Computed values

* Rb6AuH3Cl2 (C2/m): r²SCAN+rVV10 rubidium 4p occupation number per atom 6.0, DOS-weighted average of E − E_VBM over occupied Rb 4p states -10.27 eV, gold 5d occupation number per atom 10, DOS-weighted average of E − E_VBM over occupied Au 5d states -1.65 eV, hydrogen 1s occupation number per atom 1.6, DOS-weighted average of E − E_VBM over occupied H 1s states -0.20 eV
* La3FeAg (C2/m, No. 12): r²SCAN silver 4d occupation number per atom 9.7, mean energy of the filled silver 4d states measured from the Fermi level -5.20 eV
* RhPoCl (C2/m, No. 12): r²SCAN+rVV10 rhodium 4d occupation number per atom 8.1, DOS-weighted average of E − E_VBM over occupied Rh 4d states -1.93 eV, polonium 6p occupation number per atom 3.8, DOS-weighted average of E − E_VBM over occupied Po 6p states -3.04 eV, chlorine 3p occupation number per atom 5.4, DOS-weighted average of E − E_VBM over occupied Cl 3p states -4.26 eV
* TiTaMnRu (P4mm): r²SCAN titanium 3d occupation number per atom 2.8, mean energy of the filled titanium 3d states measured from the Fermi level -2.37 eV, tantalum 5d occupation number per atom 3.9, mean energy of the filled tantalum 5d states measured from the Fermi level -3.18 eV, manganese 3d occupation number per atom 6.0, mean energy of the filled manganese 3d states measured from the Fermi level -1.83 eV
* C6H4N2O7U (C2, No. 5): r²SCAN+rVV10 oxygen 2p occupation number per atom 4.6, DOS-weighted average of E − E_VBM over occupied O 2p states -2.86 eV, nitrogen 2p occupation number per atom 3.5, DOS-weighted average of E − E_VBM over occupied N 2p states -4.05 eV, hydrogen 1s occupation number per atom 0.5, DOS-weighted average of E − E_VBM over occupied H 1s states -6.03 eV
* lanthanum oxytelluride (P63/mmc, No. 194): r²SCAN tellurium 5s occupation number per atom 1.7, DOS-weighted average of E − E_VBM over occupied Te 5s states -10.18 eV, tellurium 5p occupation number per atom 4.6, DOS-weighted average of E − E_VBM over occupied Te 5p states -1.70 eV
* ErCrTeO6 (P-31c, No. 163): r²SCAN+U tellurium 5p occupation number per atom 1.2, DOS-weighted average of E − E_VBM over occupied Te 5p states -6.18 eV, oxygen 2p occupation number per atom 5.0, DOS-weighted average of E − E_VBM over occupied O 2p states -3.27 eV
* Na2Co(SeO4)2·2H2O (P-1): r²SCAN+U oxygen 2p occupation number per atom 5.0, DOS-weighted average of E − E_VBM over occupied O 2p states -3.17 eV